Simulation summary

Cr2PBr2I [Pmm2] was studied in r2SCAN+rVV10 (remark: doubtful: it includes the strain energy of another functional's geometry), where its formation energy equals -0.67 eV per atom.